{"compound": "rhombohedral zinc indium sulfide", "space_group": "R3m", "method": "PBE+D3(BJ)", "formation energy [eV per atom]": -0.66}
{"compound": "Ge2NBr", "space_group": "Pmn21", "system": "sheet, 1 layer", "method": "rVV10", "formation energy [eV per atom]": -0.15}
{"compound": "titanium oxybromide (TiOBr)", "space_group": "Pmmn", "method": "r2SCAN+D3(BJ)", "formation energy [eV per atom]": -2.46}
{"compound": "HfTiN2", "space_group": "P4/mmm", "method": "DFT-LDA", "remark": "doubtful: it includes the strain energy of another functional's geometry", "formation energy [eV per atom]": -2.09}
{"compound": "Al8PbIn3", "space_group": "P-3m1", "method": "DFT-LDA", "formation energy [eV per atom]": 0.17}
{"compound": "rutile vanadium dioxide", "method": "GGA-PBEsol", "formation energy [eV per atom]": -2.47, "experiment": "formation enthalpy = -713 kJ/mol (tetragonal)"}
{"compound": "Co5Fe2", "space_group": "C2/m", "method": "GGA-PBEsol", "formation energy [eV per atom]": 0.04}
{"compound": "Ag2NiSn", "space_group": "P4/nmm", "method": "PET-OMat-S (machine-learned potential)", "formation energy [eV per atom]": -0.03}
{"compound": "SnSi5Ge5C", "space_group": "Cm", "method": "GGA-PBEsol", "formation energy [eV per atom]": 0.12}
{"compound": "Pb7S6Se", "space_group": "R-3m", "method": "WC", "remark": "doubtful: it includes the strain energy of another functional's geometry", "formation energy [eV per atom]": -0.55}
{"compound": "maslovite (BiPtTe)", "method": "GGA-PBE", "formation energy [eV per atom]": -0.34}
{"compound": "ZnMg3Si4N8", "space_group": "P1", "method": "BLYP", "formation energy [eV per atom]": -1.23}